First-principles data

With ωB97M-V//r2SCAN+rVV10, we obtain for HBr on GaAs(100)(2×2) terminated by As dimers carrying one H per dimer (coverage 0.78 × 10¹⁴ cm⁻², molecular state) (remark: not checked against measurements) an adsorption energy (negative if bound) of -0.33 eV.
Calculations on RuCp2 adsorbed on bare InAs(110) (coverage 0.64 per nm², intact) with ωB97M-V//r2SCAN+rVV10 (remark: the same calculation in r2SCAN+rVV10 missed its lab check) yield an adsorption energy (negative if bound) of -0.84 eV.
With RPBE//rev-vdW-DF2, we obtain for IrF6 on the (211) surface of iridium precovered with 3.7 silicon atoms per nm² (supercell area of 1.09 nm²) (remark: the same calculation in rev-vdW-DF2 missed its lab check on clean surfaces; it may split as it lands) an adsorption energy (negative if bound) of -2.77 eV.
Calculations on ZrCp(NMe2)3 adsorbed on α-cristobalite SiO2(101) with 4.9 F per nm² (coverage 0.61 × 10¹⁴ cm⁻², molecular state) with HSE06-D3//r2SCAN+rVV10 (remark: not checked against measurements; at best metastable, as a reacted form is lower in r2SCAN+rVV10) yield an adsorption energy (negative if bound) of -0.68 eV.
Calculations on Zn(C2H5)2 adsorbed on Ru(0001) precovered with 15.7 Zn per nm² (1.02 nm² cell) with rev-vdW-DF2 (remark: this method missed its lab check on clean surfaces) yield an adsorption energy (negative if bound) of -0.49 eV.
With r2SCAN+rVV10//rev-vdW-DF2, we obtain for Ni(dmap)2 adsorbed on Ni/Si-terminated NiSi(010) (axes b < a < c) (dmap: 1-dimethylamino-2-propoxide) (remark: the same calculation in rev-vdW-DF2 missed its lab check; some starts fell apart, so it may be short-lived) an adsorption energy (negative if bound) of -4.00 eV and a formation energy (against Ni(s), CH4(g), H2O(g), NH3(g) and H2(g)) of 6.82 eV.
With r2SCAN+rVV10, we obtain for pyridine adsorbed on bare Si(111), with adatoms and rest atoms (2×2) (coverage 0.65 × 10¹⁴ cm⁻², molecular state) (remark: this method missed its lab check) an adsorption energy (negative if bound) of -1.43 eV.
With RPBE//rev-vdW-DF2, we obtain for Sc(N(CH3)2)3 adsorbed on Al/Sc-terminated Al3Sc(111) precovered with 10.3 Sc per nm² (supercell area of 2.03 nm²) (remark: the same calculation in rev-vdW-DF2 missed its lab check on clean surfaces) an adsorption energy (negative if bound) of -3.11 eV and a change in adsorption energy from the clean surface (positive if weaker) of -2.37 eV.
With r2SCAN+rVV10//rev-vdW-DF2, we obtain for Si2H6 adsorbed on Si-terminated tetragonal WSi2(112) precovered with 4.0 N(CH3)2 per nm² (1.24 nm² cell) (remark: the same calculation in rev-vdW-DF2 missed its lab check on clean surfaces) an adsorption energy (negative if bound) of -0.35 eV and a change in adsorption energy from the clean surface (positive if weaker) of 0.03 eV.
With optB88-vdW//rev-vdW-DF2, we obtain for CH3 on the (110) surface of molybdenum precovered with 8.9 chlorine atoms per nm² (supercell area of 1.12 nm²) (remark: the same calculation in rev-vdW-DF2 missed its lab check on clean surfaces; the layer rearranges into a higher form than its reference, and a lower one may exist) an adsorption energy (negative if bound) of -1.02 eV and a change in adsorption energy from the clean surface (positive if weaker) of 1.56 eV.
Calculations on Si2H6 adsorbed on Rh(111) precovered with 2.5 Me-amd per nm² (1.57 nm² cell, Me-amd: N,N'-dimethylacetamidinate) with rev-vdW-DF2 (remark: this method missed its lab check on clean surfaces; it may split as it lands) yield an adsorption energy (negative if bound) of -0.27 eV.
With ωB97M-V//r2SCAN+rVV10, we obtain for MgCp2 adsorbed on amorphous HfO2 with 6.7 F per nm² (coverage 0.84 × 10¹⁴ cm⁻², molecular state) (remark: not checked against measurements; partly dissociated, with a bond stretched by over 18%; one small patch, and a learned potential made the glass; the surface is metastable, as it has a lower form; a bond of the surface opens) an adsorption energy (negative if bound) of -1.48 eV.
With RPBE//rev-vdW-DF2, we obtain for Cl adsorbed on the Si-terminated (112) surface of tetragonal MoSi2 with 14.5 preadsorbed F atoms per nm² (supercell area of 1.24 nm²) (remark: the same calculation in rev-vdW-DF2 missed its lab check on clean surfaces; the surface itself rearranges; the layer rearranges into a higher form than its reference, and a lower one may exist; the layer has a lower arrangement that the search missed; may include a further rebuilding of the surface) an adsorption energy (negative if bound) of -2.32 eV and a change in adsorption energy from the clean surface (positive if weaker) of 1.13 eV.
With RPBE-D3//r2SCAN+rVV10, we obtain for CO2 adsorbed on hydroxylated β-Ga2O3(010), with 5.8 terminal OH and 5.8 bridging OH per nm² (coverage 0.73 per nm², intact) (remark: not checked against measurements) an adsorption energy (negative if bound) of -0.28 eV.
Calculations on RuH2(PF3)4 adsorbed on the Al-terminated RuAl(100) surface pre-covered by 13.6 H nm⁻² (supercell area of 1.61 nm²) with RPBE//rev-vdW-DF2 (remark: the same calculation in rev-vdW-DF2 missed its lab check on clean surfaces; an adsorbed state may be short-lived; it may split as it lands) yield an adsorption energy (negative if bound) of 0.01 eV.
With r2SCAN+rVV10, we obtain for GaMe3 adsorbed on Ge(111), with one H on each top Ge atom (coverage 0.80 × 10¹⁴ cm⁻², molecular state) (remark: not checked against measurements) an adsorption energy (negative if bound) of -0.41 eV.
Calculations on HfCp(NMe2)3 adsorbed on fluorinated bixbyite In2O3(111), with 3.4 bridging F per nm² (coverage 0.56 × 10¹⁴ cm⁻², molecular state) with r2SCAN+rVV10 (remark: not checked against measurements; a bond of the surface opens) yield an adsorption energy (negative if bound) of -2.64 eV.
With RPBE//rev-vdW-DF2, we obtain for Ta(CH3)3Cl2 adsorbed on Si-terminated TaSi2(10-12) precovered with 6.5 CH3 per nm² (1.53 nm² cell) (remark: the same calculation in rev-vdW-DF2 missed its lab check on clean surfaces; the surface itself rearranges) an adsorption energy (negative if bound) of 0.39 eV.
Calculations on ZnEt2 adsorbed on GaN(0001), with three Cl for every four top Ga atoms (coverage 0.95 per nm², intact) with ωB97M-V//r2SCAN+rVV10 (remark: not checked against measurements; the slab has an unscreened polarization field) yield an adsorption energy (negative if bound) of -0.52 eV.
With rev-vdW-DF2//r2SCAN+rVV10, we obtain for CO2 adsorbed on bare rutile-phase SnO2(110) (coverage 0.78 × 10¹⁴ cm⁻², molecular state) (remark: depends on the slab's thickness) an adsorption energy (negative if bound) of -0.52 eV.
Calculations on MoF6/InP(110), clean surface (coverage 0.68 × 10¹⁴ cm⁻², molecular state) with HSE06-D3//r2SCAN+rVV10 (remark: the same calculation in r2SCAN+rVV10 missed its lab check) yield an adsorption energy (negative if bound) of -1.07 eV.
Calculations on ZrCp(NMe2)3 adsorbed on Si0.5Ge0.5(100), with OH on each dimer's Si and H on its Ge, on alternate sides of the row (coverage 0.82 per nm², intact) with r2SCAN+rVV10 (remark: not checked against measurements; one random arrangement of the alloy; at best metastable, as a reacted form is lower in r2SCAN+rVV10) yield an adsorption energy (negative if bound) of -1.07 eV.
Calculations on Ni-terminated δ-Ni2Si(100) (axes b < a < c) precovered with 5.7 SiCl per nm² with adsorbed atomic Cl (supercell area of 1.05 nm²) with r2SCAN+rVV10//rev-vdW-DF2 (remark: the same calculation in rev-vdW-DF2 missed its lab check on clean surfaces; the layer rearranges into a higher form than its reference, and a lower one may exist) yield an adsorption energy (negative if bound) of -2.99 eV and a change in adsorption energy from the clean surface (positive if weaker) of 0.70 eV.
Calculations on TiI4 adsorbed on Al-terminated γ-TiAl(110) precovered with 17.5 Al per nm² (supercell area of 1.37 nm²) with RPBE//rev-vdW-DF2 (remark: the same calculation in rev-vdW-DF2 missed its lab check on clean surfaces; an adsorbed state may be short-lived; it may split as it lands) yield an adsorption energy (negative if bound) of -0.59 eV.
Calculations on the PtF4/Pt(111) adsorption system with RPBE//rev-vdW-DF2 (remark: the same calculation in rev-vdW-DF2 missed its lab check) yield an adsorption energy (negative if bound) of -1.48 eV and a formation energy (against Pt(s), HF(g) and H2(g)) of 3.92 eV.
Calculations on CH3 adsorbed on Si-terminated C54-TiSi2(111) precovered with 10.3 Cl per nm² (1.36 nm² cell) with RPBE//rev-vdW-DF2 (remark: the same calculation in rev-vdW-DF2 missed its lab check on clean surfaces; the surface itself rearranges; the layer rearranges into a lower form than its reference; an adsorbed state may be short-lived; the layer has a lower arrangement that the search missed; may include a further rebuilding of the surface) yield an adsorption energy (negative if bound) of -1.03 eV.
With RPBE//rev-vdW-DF2, we obtain for Si3H8 adsorbed on the Si-terminated CoSi2(111) surface pre-covered by 5.4 Co nm⁻² (supercell area of 1.12 nm²) (remark: the same calculation in rev-vdW-DF2 missed its lab check on clean surfaces; a pose with a barely broken bond is lower; an adsorbed state may be short-lived; it may split as it lands) an adsorption energy (negative if bound) of -1.82 eV.
With r2SCAN+rVV10, we obtain for PH3 on fluorine-treated MgO(111), bridging F density 13.1 nm⁻² (coverage 1.09 × 10¹⁴ cm⁻², molecular state) (remark: not checked against measurements) an adsorption energy (negative if bound) of -0.14 eV.
Calculations on ZnEt2 adsorbed on graphite(0001) (coverage 0.77 × 10¹⁴ cm⁻², molecular state) with rev-vdW-DF2//r2SCAN+rVV10 (remark: not checked against measurements) yield an adsorption energy (negative if bound) of -0.51 eV.
With r2SCAN+rVV10, we obtain for HBr on Cu(100)-c(2×2)-Cl (0.5 ML Cl in fourfold hollows) (coverage 0.99 × 10¹⁴ cm⁻², molecular state) (remark: not checked against measurements) an adsorption energy (negative if bound) of -0.18 eV.
With optB88-vdW//rev-vdW-DF2, we obtain for AlBrI2 adsorbed on Al-terminated D023-ZrAl3(110) (remark: the same calculation in rev-vdW-DF2 missed its lab check; some starts fell apart, so it may be short-lived) an adsorption energy (negative if bound) of -2.52 eV and a formation energy (against Al(s), HBr(g), HI(g) and H2(g)) of -5.57 eV.
Calculations on AlH3(N(CH3)3) adsorbed on Al/Co-terminated CoAl(110) precovered with 6.6 Cl per nm² (supercell area of 0.91 nm²) with rev-vdW-DF2 (remark: this method missed its lab check on clean surfaces; the layer rearranges into a higher form than its reference, and a lower one may exist) yield an adsorption energy (negative if bound) of -2.75 eV.